Compound, Symmetry, System, Functional, Remark, Result
B2 CoFe, Pm-3m, -, DFT-PBE, without LO-TO splitting, highest Γ-point phonon frequency 240 1/cm
GaAlO3, -, sheet, DFT-PBEsol, doubtful, CBM depth below vacuum 6.94 eV
Ga2AlAs3, I-4m2, -, GW (G0W0 from PBE), -, calculated bandgap 1.41 eV
SnPbO2, Cm, -, HSE06@PBE, -, calculated bandgap 2.29 eV